## wurtzite Al0.83Sc0.17N with Ga on 8.33% of the cation sites, stress-free, one quasi-random Al36Sc8Ga4N48 cell, single domain
DFT (PBEsol) results
remark: the same calculation in r2SCAN+rVV10 missed its lab check
piezo coefficient d33: 11.2 pm/V
piezo coefficient d31: -4.4 pm/V
piezo coefficient d15: -3.2 pm/V
d33,f piezo coefficient of a clamped thin film (c-axis direction): 7.23 pm/V

## monoclinic hafnium oxide (P21/c, #14), Li at the Hf position, charge -2, spin 1/2, about C1 symmetry, nucleus: O with 3 Hf at 2.03 to 2.16 Å, 2.8 Å from the atom with the most spin
PBEsol on HSE06 geometries results
remark: this charge is never the stable one
¹⁷O Fermi contact term: -4.71 MHz
¹⁷O axial hyperfine parameter b with A∥ = a + 2b: -10.1 MHz
electric quadrupole interaction constant eQV_zz/h of O-17: -1.10 MHz
net spin within the atom's Voronoi cell: 0.062 electrons